We ran rev-vdW-DF2 on an ordered monolayer of the alkyne C14H26 (R-C≡CH → RCC* + ½ H2, R = dodecyl) on bare Pt(111) surface (3.75 × 10¹⁴ molecules/cm², 1 per cell) (remark: not checked against measurements) and found that its reaction energy per molecule (from the uncoated surface and the gas, negative if favourable) is -2.24 eV, its reaction energy per area (from the uncoated surface and the gas, negative if favourable) is -8.4 eV/nm² and its work function of the uncoated surface is 5.99 eV.
When an ordered monolayer of the carboxylic acid C12H25NO2 (R-COOH → RCOO* + ½ H2, R = 11-aminoundecyl) on bare Ir(111) surface (3.93 × 10¹⁴ molecules/cm², 1 per cell) is calculated with r²SCAN+rVV10 on rev-vdW-DF2 geometries (remark: not checked against measurements; a thicker slab probably binds a little more strongly), the reaction energy per molecule (from the uncoated surface and the gas, negative if favourable) is -1.86 eV.
When an ordered monolayer of the alcohol C18H38O (R-OH → RO* + H*, R = octadecyl, H* on a surface anion) on alpha-phase Al2O3 with a clean exposed (1-102) plane (2.74 × 10¹⁴ molecules/cm², 2 per cell) is calculated with rev-vdW-DF2 (remark: not checked against measurements), the reaction energy per molecule (from the uncoated surface and the gas, negative if favourable) is -3.17 eV and the reaction energy per area (from the uncoated surface and the gas, negative if favourable) is -8.7 eV/nm².
We ran BEEF-vdW on rev-vdW-DF2 geometries on an ordered monolayer of the thiol C11H25NS (R-SH → RS* + ½ H2, R = 11-aminoundecyl) on bare Al(111) (3.63 molecules per nm², 1 per cell) (remark: not checked against measurements; a thicker slab binds a little more weakly) and found that its reaction energy per molecule (from the uncoated surface and the gas, negative if favourable) is -1.91 eV.
When an ordered monolayer of the thiol C11H25NS (R-SH → RS* + H*, R = 11-aminoundecyl, H* on a surface anion) on TiO2 (anatase, (101) surface, no adsorbates) (5.17 × 10¹⁴ molecules/cm², 2 per cell) is calculated with rev-vdW-DF2 (remark: not checked against measurements; protons moved, so the layer isn't quite the equation's product), the reaction energy per molecule (from the uncoated surface and the gas, negative if favourable) is -1.72 eV and the reaction energy per area (from the uncoated surface and the gas, negative if favourable) is -8.9 eV/nm².
We ran BEEF-vdW on rev-vdW-DF2 geometries on an ordered monolayer of the thiol C11H24OS (R-SH → RS* + H*, R = 11-hydroxyundecyl, H* on a surface anion) on bare rutile SnO2(110) (2.33 molecules per nm², 1 per cell) (remark: not checked against measurements; sensitive to the slab's thickness) and found that its reaction energy per molecule (from the uncoated surface and the gas, negative if favourable) is -2.26 eV.
We ran rev-vdW-DF2 on an ordered monolayer of the thiol C11H24OS (R-SH → RS* + H*, R = 11-hydroxyundecyl, H* on a surface anion) on uncovered (10-10) surface of hexagonal wurtzite-type ZnO (4.47 × 10¹⁴ molecules/cm², 3 per cell) (remark: not checked against measurements) and found that its reaction energy per molecule (from the uncoated surface and the gas, negative if favourable) is -2.71 eV and its reaction energy per area (from the uncoated surface and the gas, negative if favourable) is -12.1 eV/nm².
When an ordered monolayer of the carboxylic acid C13H10O2 (R-COOH → RCOO* + H*, R = biphenyl-4-yl, H* on a surface anion) on bare monoclinic ZrO2(-111) substrate (4.51 × 10¹⁴ molecules/cm², 2 per cell) is calculated with rev-vdW-DF2 (remark: not checked against measurements), the reaction energy per molecule (from the uncoated surface and the gas, negative if favourable) is -2.55 eV and the reaction energy per area (from the uncoated surface and the gas, negative if favourable) is -11.5 eV/nm².